Computed values

| Crystal | Case | Theory | Remark | Bond dissociation energy at 0 K [eV] |
|---|---|---|---|---|
| NbO(NH₂)₃ → NbO(NH₂)₂ + NH₂ (gas phase) | - | r2SCAN-D4//ωB97X-D3(BJ) | not checked against measurements; a structure keeps a stray imaginary mode | 3.89 |
| gas-phase dissociation InH2(OSiMe3) → InH(OSiMe3) + H | - | r2SCAN-D4//ωB97X-D3(BJ) | not checked against measurements | 2.78 |
| the gas-phase dissociation TiF(OH) → TiF + OH | - | CCSD(T)//ωB97X-D3(BJ) | not checked against measurements | 5.45 |
| gas-phase dissociation LaMe2(OH) → LaMe(OH) + CH3 | - | r2SCAN-D4//ωB97X-D3(BJ) | not checked against measurements | 2.38 |
| reaction AlF(OH)(g) → Al(OH)(g) + F(g) | - | PBE0-D3(BJ)//ωB97X-D3(BJ) | not checked against measurements | 4.60 |
| the gas-phase dissociation BaMe2 → BaMe + CH3 | - | PBE0-D3(BJ)//ωB97X-D3(BJ) | not checked against measurements | 1.97 |
| WOCl₄(C₂H₄) → WOCl₄ + C₂H₄ (gas phase) | - | r2SCAN-D4//ωB97X-D3(BJ) | not checked against measurements | 0.23 |
| gas-phase dissociation Pt(CO)2(SMe2) → Pt(CO)(SMe2) + CO | - | PBE0-D3(BJ)//ωB97X-D3(BJ) | not checked against measurements | 1.05 |
| reaction RhI(g) → Rh(g) + I(g) | - | r2SCAN-D4//ωB97X-D3(BJ) | not checked against measurements; includes a large, rough spin-orbit shift; a ground state's spin is unsure; an atom's spin-orbit lowering may be too small | 2.68 |
| gas-phase dissociation GeCl4(NHMe2) → GeCl4 + HNMe2 | - | ωB97M-V//ωB97X-D3(BJ) | not checked against measurements | 0.33 |
| gas-phase dissociation RhCp(CO)(NMe3) → RhCp(CO) + NMe3 | - | PBE0-D3(BJ)//ωB97X-D3(BJ) | not checked against measurements; a ground state's spin is unsure | 1.41 |
| ReO₃(NH₂) → ReO₃ + NH₂ (gas phase) | - | CCSD(T)//ωB97X-D3(BJ) | not checked against measurements; some of this molecule's thresholds have a large triples correction | 3.94 |
| gas-phase dissociation CuCp(N2) → CuCp + N2 | - | ωB97M-V//ωB97X-D3(BJ) | not checked against measurements | 0.93 |
| gas-phase dissociation Hf(NMe2)3(OiPr) → Hf(NMe2)2(OiPr) + NMe2 | - | B2GP-PLYP-D3(BJ)//ωB97X-D3(BJ) | not checked against measurements | 4.16 |
| gas-phase dissociation CuCl(SMe2) → CuCl + Me2S | - | PBE0-D3(BJ)//ωB97X-D3(BJ) | not checked against measurements | 1.81 |
| gas-phase dissociation SeH(NHMe) → Se(NHMe) + H | - | r2SCAN-D4//ωB97X-D3(BJ) | not checked against measurements | 2.66 |
| the gas-phase dissociation MoCpMe(CO)3 → MoCpMe(CO)2 + CO | - | B2GP-PLYP-D3(BJ)//ωB97X-D3(BJ) | not checked against measurements | 1.72 |
| gas-phase dissociation Sc(SiMe3)Cl2 → Sc(SiMe3)Cl + Cl | - | PBE0-D3(BJ)//ωB97X-D3(BJ) | not checked against measurements | 5.19 |
| unimolecular gas-phase decomposition of Ga(O₂CH) to Ga + O₂CH | - | B2GP-PLYP-D3(BJ)//ωB97X-D3(BJ) | not checked against measurements | 4.95 |
| the gas-phase dissociation WCl5(OH) → WCl4(OH) + Cl | - | PBE0-D3(BJ)//ωB97X-D3(BJ) | not checked against measurements | 2.16 |
| gas-phase fragmentation of Si₂Cl₆ into two identical SiCl₃ units | - | r2SCAN-D4//ωB97X-D3(BJ) | not checked against measurements | 3.00 |
| the gas-phase dissociation SrBr → Sr + Br | - | r2SCAN-D4//ωB97X-D3(BJ) | not checked against measurements | 4.03 |
| reaction PbCl₂(g) → PbCl(g) + Cl(g) | - | B2GP-PLYP-D3(BJ)//ωB97X-D3(BJ) | not checked against measurements | 3.38 |
| reaction ZrClI(g) → ZrI(g) + Cl(g) | - | CCSD(T)//ωB97X-D3(BJ) | not checked against measurements; a ground state's spin is unsure | 5.42 |
| gas-phase dissociation CH2C≡CH → CHCCH + H | parent molecule: propargyl radical | r2SCAN-D4//ωB97X-D3(BJ) | not checked against measurements | 3.89 |
| the gas-phase dissociation Ti(GeH3)Cl3 → TiCl3 + GeH3 | - | PBE0-D3(BJ)//ωB97X-D3(BJ) | not checked against measurements | 1.59 |
| Mo(OH)₂ → Mo(OH) + OH (gas phase) | - | r2SCAN-D4//ωB97X-D3(BJ) | not checked against measurements | 4.19 |
| the gas-phase dissociation WF5(OSiMe3) → WF5 + OSiMe3 | - | PBE0-D3(BJ)//ωB97X-D3(BJ) | not checked against measurements | 4.63 |
| the gas-phase dissociation (CF3)2CHOH → CF3CHOH + CF3 | parent molecule: hexafluoroisopropanol | B2GP-PLYP-D3(BJ)//ωB97X-D3(BJ) | not checked against measurements | 3.68 |
| the gas-phase dissociation YO → Y + O | - | ωB97M-V//ωB97X-D3(BJ) | not checked against measurements; an atom's spin-orbit lowering may be too small | 6.92 |
| GaCl₂(AsH₃) → GaCl₂ + AsH₃ (gas phase) | - | PBE0-D3(BJ)//ωB97X-D3(BJ) | not checked against measurements | 0.40 |
| gas-phase dissociation MoCp(allyl)(CO) → Mo(allyl)(CO) + Cp | - | ωB97M-V//ωB97X-D3(BJ) | not checked against measurements; a ground state's spin is unsure | 4.62 |